Q: What does r2SCAN give for Mn at the Σ3 (111)[1-10] symmetric tilt grain boundary in fcc Rh (one solute atom per 0.75 nm²) (remark: this method missed its lab check)?
A: The segregation energy from a substitutional site in bulk Rh (negative if bound) (most stable site) is -0.07 eV.